First-principles data

## Ru(C6H6) + SiHCl3 → RuH(SiCl3)(C6H6) (gas phase, oxidative addition)
collision theory for hard spheres 5 Å across results
remark: not checked against measurements; no saddle was found, and the real rate may be far lower; needs a change of spin, so may be far slower; may be far slower at low pressure
log10 of an upper bound on the rate constant in cm³ molecule⁻¹ s⁻¹ (100 °C, singlet path, high-pressure limit): -9.6
log10 of an upper bound on the rate constant in cm³ molecule⁻¹ s⁻¹ (200 °C, singlet path, high-pressure limit): -9.5
log10 of an upper bound on the rate constant in cm³ molecule⁻¹ s⁻¹ (300 °C, singlet path, high-pressure limit): -9.5
log10 of an upper bound on the rate constant in cm³ molecule⁻¹ s⁻¹ (400 °C, singlet path, high-pressure limit): -9.5